{"compound": "B2Fe3Ni", "space_group": "Fmm2", "system": "[100], [010] shear strain component = +3.6%", "method": "DFT (PBE)", "DOS near E_F (about ±0.2 eV) [states/eV per atom]": 0.590, "spin polarisation of the electronic states near the Fermi level [%]": -13.78, "maximum spin magnetic moment on a single atom [Bohr magnetons]": 2.159}
{"compound": "L12 Fe3Pt", "space_group": "Pm-3m", "system": "-1.2% biaxial strain in the (001) plane", "experiment": "unstrained Fe3Pt (Cu3Au type, Pm-3m): ordered moment = 2.7 μB (for Fe, 4.2 K, atomically ordered)", "method": "DFT (r2SCAN)", "DOS near E_F (about ±0.2 eV) [states/eV per atom]": 0.900, "mean carrier speed at the Fermi energy [10⁵ m/s]": 3.295, "spin polarisation of the electronic states near the Fermi level [%]": -72.94, "maximum spin magnetic moment on a single atom [Bohr magnetons]": 3.012}
{"compound": "Al2CaIn2", "space_group": "Imm2", "method": "DFT (PBEsol)", "DOS near E_F (about ±0.2 eV) [states/eV per atom]": 0.306}
{"compound": "N2TiW", "space_group": "R-3m", "method": "DFT (PBEsol)", "DOS near E_F (about ±0.2 eV) [states/eV per atom]": 0.516, "mean carrier speed at the Fermi energy [10⁵ m/s]": 6.118}
{"compound": "K2TiMoO6", "space_group": "P4/mmm", "system": "on the lattice of K2ZrMoO6", "method": "DFT (PBE)", "DOS near E_F (about ±0.2 eV) [states/eV per atom]": 0.104}
{"compound": "S5SbTa", "space_group": "I4mm", "method": "DFT (r2SCAN)", "DOS near E_F (about ±0.2 eV) [states/eV per atom]": 0.425}
{"compound": "Si7C", "space_group": "P-43m", "system": "-0.8% biaxial strain in the (111) plane", "method": "GFN1-xTB (tight binding)", "DOS near E_F (about ±0.2 eV) [states/eV per atom]": 0.144, "energy difference ΔE with respect to the unstrained lattice [meV atom⁻¹]": 1.705, "average in-plane stress (tensile positive) [GPa]": -1.768}
{"compound": "N2NbTi", "space_group": "P3m1", "method": "DFT (r2SCAN)", "DOS near E_F (about ±0.2 eV) [states/eV per atom]": 0.653, "mean carrier speed at the Fermi energy [10⁵ m/s]": 3.030}
{"compound": "CMoTiZr", "space_group": "P-6m2", "method": "DFT (r2SCAN)", "DOS near E_F (about ±0.2 eV) [states/eV per atom]": 0.882}
{"compound": "MoN3Zr2", "space_group": "Immm", "method": "DFT (PBE)", "DOS near E_F (about ±0.2 eV) [states/eV per atom]": 0.425}
{"compound": "NbW4", "space_group": "Fmmm", "method": "WC", "DOS near E_F (about ±0.2 eV) [states/eV per atom]": 0.416}
{"compound": "Sn3SiGe4", "space_group": "P3m1", "system": "+1% biaxial strain in the (0001) plane", "method": "PBE+D3+SOC", "DOS near E_F (about ±0.2 eV) [states/eV per atom]": 0.082}
{"compound": "GdGe2Ru2", "space_group": "I4/mmm", "system": "(001) biaxial strain, ε = +1%", "method": "DFT (PBEsol)", "DOS near E_F (about ±0.2 eV) [states/eV per atom]": 0.550, "spin polarisation of the electronic states near the Fermi level [%]": -8.05, "maximum spin magnetic moment on a single atom [Bohr magnetons]": 6.802, "energy difference ΔE with respect to the unstrained lattice [meV atom⁻¹]": 2.175, "average in-plane stress (tensile positive) [GPa]": 2.208}
{"compound": "C2TaV", "space_group": "P-6m2", "system": "+2% strain along [0001], no Poisson relaxation", "method": "MS2", "DOS near E_F (about ±0.2 eV) [states/eV per atom]": 0.498}
{"compound": "RhRu5", "space_group": "P-6m2", "method": "DFT (PBEsol)", "DOS near E_F (about ±0.2 eV) [states/eV per atom]": 0.877}
{"compound": "Heusler InMgNi2", "space_group": "Fm-3m", "method": "WC", "DOS near E_F (about ±0.2 eV) [states/eV per atom]": 0.586, "mean carrier speed at the Fermi energy [10⁵ m/s]": 5.841}